1. Heusler MnCo2Si [Fm-3m], +2.4% biaxial strain in the (001) plane, other dimensions held: DFT-PBEsol density of states within about 0.2 eV of the Fermi energy 0.315 states/eV per atom, average v_F 5.043 10⁵ m/s, spin polarization near E_F 98.53 %, highest spin magnetic moment among all atomic sites 2.901 μB, energy difference ΔE with respect to the unstrained lattice 19.58 meV per atom, average in-plane stress (tensile positive) 11.50 GPa [expt.: unstrained MnCo2Si (Heusler, Fm-3m): ordered moment = 3.57 μB (for Mn)]
2. Ba2In5Al3 [P-4m2], at 2 GPa: DFT-PBEsol density of states within about 0.2 eV of the Fermi energy 0.258 states/eV per atom